Calculated properties

| Formula | Space group | Case | Theory | Remark | Result |
|---|---|---|---|---|---|
| H-capped silicon (100)-(2×1) surface, one H on each atom of the dimers | - | reaction Ru(cymene)(chd) → Ru(cymene)* + chd (Ru(cymene)(chd) = (1,3-cyclohexadiene)(p-cymene)ruthenium), A = 1.18 nm², P = 10 Pa | transition-state theory on r²SCAN+rVV10 | this method missed its lab check on sticking probabilities; a lower path may exist; crowded by its periodic images | Arrhenius activation energy of the surface reaction starting from the adsorbed state at 250 °C 1.46 eV; base-10 logarithm of the Arrhenius A factor for reaction from the adsorbed precursor state in s⁻¹ at 250 °C 13.0; log10(k/s⁻¹) from the adsorbed state at 250 °C -1.0; log10 of the reactive uptake coefficient at 250 °C -13.1 |
| 2H-MoS2 | - | pair made of an interstitial H atom and F incorporated on the S sublattice, 2H phase, experimental lattice parameters, 0 charge state, Cs symmetry | HSE06 | - | length of the defect's H-Mo bond 1.635 angstrom; length of the defect's F-H bond 1.740 angstrom |
| w-Al0.67Sc0.33N:Ga with Ga at 16.7% of cation sites | - | single-domain (0001) epitaxial film, +3% biaxial strain, alloy modeled by one Al24Sc16Ga8N48 SQS | PBEsol | the same calculation in r2SCAN+rVV10 missed its lab check | effective piezoelectric coefficient d33,f of a clamped film along the film normal 27.23 pm/V |
| symmetric Σ13(320) grain boundary in FCC Al with tilt axis [001] | - | - | r²SCAN | - | smallest distance between two Al atoms 2.54 angstrom |
| octafluorocyclobutane adsorbed on bare bixbyite Y2O3(111) | - | coverage 0.52 × 10¹⁴ cm⁻², molecular state | r²SCAN+rVV10 | - | length of the shortest adsorbate-to-surface F-Y bond 2.74 angstrom; maximum change in C–F bond length upon adsorption 0.021 angstrom |
| Ru adatom on the Al-terminated Ru2Al3(101) surface (Os2Al3 structure) | - | lowest-energy termination, no surface reconstruction | PBEsol | the same calculation in r2SCAN missed its lab check on pure metals' adatoms; its lowest form is Ru on Al's site plus Al adatom; uses lower magnetic states in which it wasn't relaxed; this ideal face wouldn't be stable in equilibrium | E_m (∥ [010]) 1.15 eV; E_a of diffusion ∥ [010], formation energy included, stoichiometric crystal at 300 °C 2.49 eV; transition-state energy relative to the unreconstructed defect for migration along [010] 0.91 eV; migration energy E_m for motion across [010] 2.25 eV; E_a of diffusion ⊥ [010], formation energy included, stoichiometric crystal at 300 °C 3.60 eV; energy difference ΔE (saddle point minus unreconstructed defect) for the path across [010] 2.02 eV |
| interstitial metal atom, Mo, in a-SiN:H with hydrogen concentration of 20 at.% | - | charge state +4, ground-state site in each structural model, averaged over models | r²SCAN | this method missed its lab check; the glass is a bond-switching model; charge or spin leaves the guest in some cells | nearest-neighbor distance of Mo 1.87 angstrom |
| surface decomposition of AlI2* to AlI* + I* on the Al termination of θ-CuAl2(001) | - | - | optB88-vdW//rev-vdW-DF2 | the same calculation in rev-vdW-DF2 missed its lab check | energy barrier for the surface reaction from the adsorbed initial state 0.34 eV |
| Cu_2 on α-Al2O3(0001) with 15.3 μ-OH per nm² (hydroxylated surface) | - | prior to any reaction with the substrate | HSE06+D3(BJ)//r²SCAN+rVV10 | the same calculation in r2SCAN+rVV10 missed its lab check; may include a change of the surface itself | energy of the heaped or upright form less the flat-lying form -0.90 eV |
| reaction EtCpH* → (EtCp)* + H* on Al/Ni-terminated NiAl(110) | - | EtCpH: 1-ethylcyclopentadiene | harmonic transition-state theory on optB88-vdW//rev-vdW-DF2 | the same calculation in rev-vdW-DF2 missed its lab check on barriers | log10 k_fwd (s⁻¹) at 200 °C 9.7; log10 k_fwd (s⁻¹) at 300 °C 10.4; log10 k_fwd (s⁻¹) at 400 °C 10.9; log10 of the backward rate constant in site⁻¹ s⁻¹ at 300 °C and unit coverages 9.0; log10 of the probability of reaction per surface impingement from the gas at 300 °C -1.0 |
| NiSi | Pnma | Fe migration by the vacancy mechanism, on Ni's site, paired with a vacancy of Ni, axes b < a < c | PBEsol on r²SCAN geometries | the same calculation in r2SCAN missed its lab check; an upper bound | activation energy of diffusion at a fixed vacancy concentration 2.67 eV |
| ordered Ga0.125Al0.875N | Cm | W incorporated on the Ga sublattice, chemically ordered alloy | r²SCAN with HSE06 band edges | spin-orbit coupling matters here, and is left out; less sure for a partly filled d or f shell; a charge may not be stable; the host's gap may be too narrow | transition level ε(2−/1−) measured from the VBM 5.02 eV; transition level ε(2−/1−) measured down from the CBM 0.21 eV |
| amorphous In-Ga oxide (In:Ga = 1:5) | - | Ga atom (bonded to 4 O at 1.85 to 1.88 Å), defect-free, quenched sample 2 | r²SCAN with semicore states | such values missed their lab check; a learned potential made the glass | ⁷¹Ga quadrupole coupling constant (C_Q) 13.8 MHz |
| bare Cu(111) versus amorphous SiO2 with 4.1 OH per nm² | - | initial uptake of MoCl5 after the inhibitor bis(dimethylamino)dimethylsilane (100 Pa; a full layer wherever it stays), precursor at 10 Pa | transition-state theory on r²SCAN+rVV10 (no better than guessing on published processes) | this method missed its lab check on sticking probabilities; first steps on ideal surfaces, not a film's selectivity; one patch of a glass that a learned potential made; the slab has a lower form; this approach missed its lab check on selectivity | log10 of the uptake rate ratio of Cu(111) to SiO2 at 250 °C 6.8 |
| asymmetric 41.0° grain boundary (1 -11 7)/(3 -3 1) (Σ57) in CsCl-type RuAl | - | - | r²SCAN | - | largest Voronoi-vertex distance to the nearest nucleus 2.23 angstrom |
| Si-alloyed polar Pca2₁ HfO2 with Si on 6.25% of cation sites | - | +1% biaxially strained (001) film, disorder represented by a single Hf30Si2O64 SQS, concerted polarization flip along the tetragonal pathway | LDA | the same calculation in r2SCAN+rVV10 missed its lab check; the polar phase is strongly distorted; the tetragonal structure is distorted; real films switch at far lower fields | homogeneous-switching coercive field from the path's steepest slope, forward 12.6 MV/cm; E_c (intrinsic, max. path slope, backward) 18.5 MV/cm |
| amorphous Si3N4, surface groups: 4.3 NH2/nm² + 4.3 NH/nm² | - | reaction Ru(chd)(CO)3 → RuC9H8O3(NH2)* (in which the surface's Si-N bond parts, with what it took from the surface in brackets; Ru(chd)(CO)3 = tricarbonyl(1,3-cyclohexadiene)ruthenium) at a full inhibitor layer of acetylacetone (enol) (bound by Hacac + NH2* → C5H7O2* + NH3; 3.4 per nm²), less one molecule per cell,, supercell area of 1.16 nm² | optB88-vdW//r²SCAN+rVV10 | not checked against measurements; its edge-sharing tetrahedra may be unusually reactive; one patch of a glass that a learned potential made; the slab has a lower form | E(adsorbed products) − E(separated reactants) 0.15 eV |
| Al(CH3CH(CH2)CH3)Br* → AlBr* + CH3CH(CH2)CH3* on the Al/Sc-terminated Al3Sc(111) surface | - | - | RPBE//rev-vdW-DF2 | this method puts whole depositions too far uphill | reaction energy relative to isolated adsorbed species, without coadsorbate interactions 0.37 eV |
| aqueous cleavage of the Sn-O bond of Sn(OH)3-OSi(OH)3 (a cluster model of a silicate of Sn) by water | - | hydrolysis pathway, in pure water, 3 extra water molecules treated explicitly | ωB97M-V/SMD//B3LYP-D4 | this method missed its lab check; rough, as its top isn't a saddle; the metal has fewer neighbors than in many solids, so may react far more easily than its film; the metal may hold too few waters; ωB97M-V's barriers on metals are below measured ones; forms with a further bridge, which can be much lower, were left out | gas-phase electronic contribution to the activation free energy at 25 °C 39.7 kJ/mol; implicit solvation term in ΔG‡ (25 °C) 0.5 kJ/mol; ZPE part of the Gibbs barrier (25 °C) 1.3 kJ/mol; thermal enthalpy term ΔH‡_therm of the Gibbs energy of activation at 25 °C -4.3 kJ/mol; -TΔS term in the Gibbs free energy barrier at 25 °C 8.6 kJ/mol |
| second transition state in the aqueous cleavage of the Ge-Ge bond of GeH(SiH3)2-GeH3 (a cluster model of SiGe) by OH⁻ | - | 3 further explicit waters, etchant at 1 mol/L, direct path with no adduct; at this point: H transfer | B3LYP-D4/C-PCM | - | Ge–Ge_LG distance (LG: leaving group) 4.172 angstrom; absolute value of the imaginary frequency 1311 cm⁻¹ |
| gaseous Ge(O)H | - | name: hydridooxogermanium | ωB97M-V//ωB97X-D3(BJ) | - | O(2p) character of the attached electron's orbital at the anion's equilibrium geometry 47 %; Ge(4p) character of the attached electron's orbital at the anion's equilibrium geometry 19 %; H(1s) character of the attached electron's orbital at the anion's equilibrium geometry 18 %; Ge(4s) character of the attached electron's orbital at the anion's equilibrium geometry 12 %; proportion of the added electron's orbital lying outside the occupied shells of the free atoms at the optimized anion geometry 4 %; rms radius of the anion orbital holding the extra electron after geometry relaxation 1.9 angstrom |
| Si0.5Ge0.5(100), with OH on each dimer's Si and H on its Ge, on alternate sides of the row, after replacing 2.4 OH per nm² by Cl | - | removal of one surface atom as SiCl(g), 1.23 nm² cell | HSE06//r²SCAN+rVV10 | not checked against measurements; an upper bound; one random arrangement of the alloy | removal energy of the most easily removed site found, with surface species providing any ligands 5.52 eV |
| aqueous equilibrium [AuI2]⁻ + I⁻ ⇌ [AuI3]²⁻ | - | - | r²SCAN-D4/SMD//B3LYP-D4 with no outer waters | the same calculation in ωB97M-V/SMD missed its lab check; the method's mean absolute error on like measurements is 8.8 log units | log K for binding at 25 °C -5.7 |
| non-crystalline TiO2 with 4.1 surface OH groups per square nanometer | - | dimethylbis(methylcyclopentadienyl)hafnium adsorbed, supercell area of 1.46 nm² | HSE06-D3(BJ)//r²SCAN+rVV10 | not checked against measurements; one patch of a glass that a learned potential made | adsorption energy of the intact molecule, negative when bound -1.52 eV |